polar orthorhombic ZrO₂ (space group Pca2₁), -2% biaxial strain relative to the polar phase's (101) plane, lowest-energy orientation for this phase
functional: r2SCAN+rVV10
effective coordination number around Zr: 6.8
average bond length lav of Zr: 2.133 Å
effective coordination number around O: 3.4
average bond length lav of O: 2.131 Å